DFT results

germanium atom replacing ruthenium at the Σ3 [1$\bar{1}$0](111) symmetric tilt grain boundary in RuAl of CsCl type, area per solute atom of 0.62 nm² by GGA-PBEsol (remark: not checked against measurements) → E$_{seg}$ at the most stable segregation site, relative to a substitutional site in bulk RuAl (negative if bound) -1.00 eV